An O atom (neighbours Ga at 1.95 Å (which has 5 O), Ga at 2.10 Å (5 O), In at 2.14 Å (5 O), In at 2.17 Å (6 O); 2.45 Å from the defect) at an O vacancy (charge 0; the missing O was bonded to 1 In, 2 Ga and 1 Zn; nearest metals Ga at 1.5 Å, Zn at 1.7 Å, Ga at 2.3 Å, In at 2.3 Å and Ga at 3.5 Å) in In-Ga-Zn oxide (amorphous, 1:4:1 metal atomic ratio) (1 eV line broadening, absolute energy scale set by the measured peak of ZnO) was studied in LAK with a full core hole on r2SCAN geometries (remark: such values missed their lab check; a learned potential made the glass), where its onset of the O K-edge absorption (where the cross-section reaches 0.25 Mb) equals 532.06 eV, its centroid of the O K-edge absorption (over 528 to 548 eV) equals 538.99 eV, its peak energy of the O K-edge absorption (1st of 4 peaks) equals 533.5 eV, its peak energy of the O K-edge absorption (2nd of 4 peaks) equals 538.1 eV, its peak energy of the O K-edge absorption (3rd of 4 peaks) equals 541.7 eV and its peak energy of the O K-edge absorption (4th of 4 peaks) equals 546.0 eV.
An O atom (neighbours Zn at 1.90 Å (which has 4 O), Zn at 2.07 Å (4 O), In at 2.24 Å (5 O), In at 2.26 Å (6 O)) in amorphous ternary oxide containing indium and zinc in a mole ratio of 1 to 2 (pristine, quenched model 4, 1 eV broadening, energies calibrated against the measured ZnO peak) was studied in r2SCAN with a full core hole (remark: such values missed their lab check; a learned potential made the glass), where its onset of the O K-edge absorption (where the cross-section reaches 0.25 Mb) equals 531.63 eV, its centroid of the O K-edge absorption (over 528 to 548 eV) equals 538.29 eV, its peak energy of the O K-edge absorption (1st of 3 peaks) equals 533.2 eV, its peak energy of the O K-edge absorption (2nd of 3 peaks) equals 537.4 eV and its peak energy of the O K-edge absorption (3rd of 3 peaks) equals 545.3 eV.
Within r2SCAN with a full core hole, an O atom (neighbours Zn at 1.93 Å (which has 4 O), Zn at 1.96 Å (5 O), In at 2.01 Å (5 O), Zn at 2.07 Å (5 O)) in amorphous ternary oxide containing indium and zinc in a mole ratio of 2 to 1 (pristine, quenched model 2, 1 eV broadening, energies calibrated against the measured ZnO peak) (remark: such values missed their lab check; a learned potential made the glass) is found to have an onset of the O K-edge absorption (where the cross-section reaches 0.25 Mb) of 531.65 eV, a centroid of the O K-edge absorption (over 528 to 548 eV) of 538.97 eV, a peak energy of the O K-edge absorption (1st of 3 peaks) of 535.1 eV, a peak energy of the O K-edge absorption (2nd of 3 peaks) of 537.6 eV and a peak energy of the O K-edge absorption (3rd of 3 peaks) of 546.0 eV.
Within LAK with a full core hole on r2SCAN geometries, an O atom (of a hydroxyl; neighbours Ga at 1.96 Å (which has 5 O), In at 2.23 Å (6 O); H at 0.971 Å; 0.97 Å from the defect) at interstitial H (charge +1; as a hydroxyl; nearest metals Ga at 2.5 Å, Ga at 2.7 Å, Ga at 2.7 Å, In at 2.7 Å and Ga at 3.3 Å) in amorphous ternary oxide containing indium and gallium in a mole ratio of 1 to 2 (1 eV line broadening, absolute energy scale set by the measured peak of ZnO) (remark: such values missed their lab check; a learned potential made the glass) is found to have an onset of the O K-edge absorption (where the cross-section reaches 0.25 Mb) of 533.64 eV, a centroid of the O K-edge absorption (over 528 to 548 eV) of 539.36 eV, a peak energy of the O K-edge absorption (1st of 3 peaks) of 535.4 eV, a peak energy of the O K-edge absorption (2nd of 3 peaks) of 539.0 eV and a peak energy of the O K-edge absorption (3rd of 3 peaks) of 543.0 eV.
Within LAK with a full core hole on r2SCAN geometries, an O atom (neighbours Zn at 1.98 Å (which has 4 O), Zn at 2.05 Å (4 O), Zn at 2.05 Å (4 O), In at 2.22 Å (5 O); 2.46 Å from the defect) at an O vacancy (charge +2; the missing O was bonded to 1 In and 3 Zn; nearest metals Zn at 2.2 Å, In at 2.3 Å, Zn at 2.3 Å, Zn at 2.5 Å and Zn at 3.3 Å) in amorphous ternary oxide containing indium and zinc in a mole ratio of 1 to 5 (1 eV line broadening, absolute energy scale set by the measured peak of ZnO) (remark: such values missed their lab check; a learned potential made the glass) is found to have an onset of the O K-edge absorption (where the cross-section reaches 0.25 Mb) of 531.77 eV, a centroid of the O K-edge absorption (over 528 to 548 eV) of 538.16 eV and a peak energy of the O K-edge absorption (the only peak) of 535.2 eV.
An O atom (neighbours Ga at 1.89 Å (which has 4 O), Zn at 1.93 Å (3 O), Ga at 1.96 Å (5 O); 2.99 Å from the defect) at an O vacancy (charge 0; the missing O was bonded to 2 Ga and 1 Zn; nearest metals Ga at 1.5 Å, Ga at 1.6 Å, Zn at 1.9 Å, Ga at 3.5 Å and Zn at 3.5 Å) in In-Ga-Zn oxide (amorphous, 1:3:2 metal atomic ratio) (1 eV line broadening, absolute energy scale set by the measured peak of ZnO) was studied in r2SCAN with half a core hole (remark: such values missed their lab check; a learned potential made the glass), where its onset of the O K-edge absorption (where the cross-section reaches 0.25 Mb) equals 531.34 eV, its centroid of the O K-edge absorption (over 528 to 548 eV) equals 538.77 eV, its peak energy of the O K-edge absorption (1st of 5 peaks) equals 531.9 eV, its peak energy of the O K-edge absorption (2nd of 5 peaks) equals 535.0 eV, its peak energy of the O K-edge absorption (3rd of 5 peaks) equals 537.3 eV and its peak energy of the O K-edge absorption (4th of 5 peaks) equals 539.7 eV.
An O atom (neighbours Ga at 1.82 Å (which has 4 O), Zn at 1.89 Å (4 O), Zn at 1.90 Å (5 O)) in reduced-density amorphous InGaZnO₄ (ρ = 5.53 g cm⁻³) (pristine, quenched model 6, 1 eV broadening, energies calibrated against the measured ZnO peak) was studied in r2SCAN with half a core hole (remark: such values missed their lab check; a learned potential made the glass), where its onset of the O K-edge absorption (where the cross-section reaches 0.25 Mb) equals 532.72 eV, its centroid of the O K-edge absorption (over 528 to 548 eV) equals 539.19 eV, its peak energy of the O K-edge absorption (1st of 2 peaks) equals 536.8 eV and its peak energy of the O K-edge absorption (2nd of 2 peaks) equals 543.5 eV.
An O atom (neighbours Ga at 1.87 Å (which has 5 O), Ga at 1.95 Å (6 O), Ga at 1.98 Å (5 O), Ga at 2.34 Å (4 O); 3.74 Å from the defect) at an O vacancy (charge 0; the missing O was bonded to 3 Ga; nearest metals Ga at 1.5 Å, Ga at 1.6 Å, Ga at 2.2 Å, Ga at 3.1 Å and Zn at 3.5 Å) in amorphous ternary oxide containing gallium and zinc in a mole ratio of 5 to 1 (1 eV line broadening, absolute energy scale set by the measured peak of ZnO) was studied in r2SCAN with half a core hole (remark: such values missed their lab check; a learned potential made the glass), where its onset of the O K-edge absorption (where the cross-section reaches 0.25 Mb) equals 532.81 eV, its centroid of the O K-edge absorption (over 528 to 548 eV) equals 539.52 eV, its peak energy of the O K-edge absorption (1st of 4 peaks) equals 535.0 eV, its peak energy of the O K-edge absorption (2nd of 4 peaks) equals 539.4 eV, its peak energy of the O K-edge absorption (3rd of 4 peaks) equals 542.1 eV and its peak energy of the O K-edge absorption (4th of 4 peaks) equals 545.4 eV.
Within LAK with a full core hole on r2SCAN geometries, an O atom (neighbours Ga at 1.82 Å (which has 4 O), Ga at 1.88 Å (4 O), Zn at 2.03 Å (5 O); 3.13 Å from the defect) at an O vacancy (charge 0; the missing O was bonded to 2 Ga and 1 Zn; nearest metals Ga at 1.6 Å, Ga at 1.9 Å, Zn at 2.6 Å, Ga at 3.0 Å and Ga at 3.1 Å) in In-Ga-Zn oxide (amorphous, 1:2:1 metal atomic ratio) (1 eV line broadening, absolute energy scale set by the measured peak of ZnO) (remark: such values missed their lab check; a learned potential made the glass) is found to have an onset of the O K-edge absorption (where the cross-section reaches 0.25 Mb) of 532.30 eV, a centroid of the O K-edge absorption (over 528 to 548 eV) of 538.66 eV, a peak energy of the O K-edge absorption (1st of 2 peaks) of 534.0 eV and a peak energy of the O K-edge absorption (2nd of 2 peaks) of 537.8 eV.
Within r2SCAN with a full core hole, an O atom (neighbours Zn at 2.01 Å (which has 4 O), In at 2.09 Å (5 O), In at 2.14 Å (6 O)) in amorphous In-Ga-Zn oxide (In:Ga:Zn = 3:1:2) (defect-free, quenched sample 7, 1 eV broadening, energy scale calibrated to ZnO's measured peak) (remark: such values missed their lab check; a learned potential made the glass) is found to have an onset of the O K-edge absorption (where the cross-section reaches 0.25 Mb) of 530.94 eV, a centroid of the O K-edge absorption (over 528 to 548 eV) of 538.20 eV, a peak energy of the O K-edge absorption (1st of 3 peaks) of 533.7 eV, a peak energy of the O K-edge absorption (2nd of 3 peaks) of 537.6 eV and a peak energy of the O K-edge absorption (3rd of 3 peaks) of 542.4 eV.
Within r2SCAN with a full core hole, an O atom (neighbours In at 2.14 Å (which has 5 O), In at 2.15 Å (5 O), In at 2.17 Å (7 O), In at 2.18 Å (6 O)) in amorphous In-Ga-Zn oxide (In:Ga:Zn = 10:1:1) (defect-free, quenched sample 6, rearranged to a lower form, 1 eV broadening, energy scale calibrated to ZnO's measured peak) (remark: such values missed their lab check; a learned potential made the glass) is found to have an onset of the O K-edge absorption (where the cross-section reaches 0.25 Mb) of 531.94 eV, a centroid of the O K-edge absorption (over 528 to 548 eV) of 538.38 eV, a peak energy of the O K-edge absorption (1st of 2 peaks) of 533.7 eV and a peak energy of the O K-edge absorption (2nd of 2 peaks) of 537.6 eV.
An O atom (neighbours Ga at 1.87 Å (which has 4 O), Ga at 1.90 Å (3 O), Zn at 2.05 Å (4 O); 2.06 Å from the defect) at an O vacancy (charge 0; the missing O was bonded to 2 Ga and 1 Zn; nearest metals Ga at 1.4 Å, Zn at 1.9 Å, Ga at 2.0 Å, Ga at 3.3 Å and Ga at 3.4 Å) in amorphous ternary oxide containing gallium and zinc in a mole ratio of 1 to 1 (1 eV line broadening, absolute energy scale set by the measured peak of ZnO) was studied in r2SCAN with half a core hole (remark: such values missed their lab check; a learned potential made the glass), where its onset of the O K-edge absorption (where the cross-section reaches 0.25 Mb) equals 531.65 eV, its centroid of the O K-edge absorption (over 528 to 548 eV) equals 538.67 eV, its peak energy of the O K-edge absorption (1st of 2 peaks) equals 536.1 eV and its peak energy of the O K-edge absorption (2nd of 2 peaks) equals 544.7 eV.